Simulation summary

harmonic transition-state theory on r²SCAN+rVV10//rev-vdW-DF2 predicts that CCH2OH(a) → CCHOH(a) + H(a) on the Ru(0001) facet (remark: the same calculation in rev-vdW-DF2 missed its lab check on barriers) has a log10 of the forward rate constant in s⁻¹ (200 °C) of 12.8, a log10 of the forward rate constant in s⁻¹ (300 °C) of 12.8, a log10 of the forward rate constant in s⁻¹ (400 °C) of 12.8 and a log10 of the backward rate constant in s⁻¹ (300 °C, per site at unit coverages) of 7.6. harmonic transition-state theory on rev-vdW-DF2 gives CH3C(CH)N(a) → CH3C(C)N(a) + H(a) on the Mo(321) facet (remark: this method missed its lab check on barriers) a log10 of the forward rate constant in s⁻¹ (200 °C) of 6.2, a log10 of the forward rate constant in s⁻¹ (300 °C) of 7.4, a log10 of the forward rate constant in s⁻¹ (400 °C) of 8.2 and a log10 of the backward rate constant in s⁻¹ (300 °C, per site at unit coverages) of 4.1.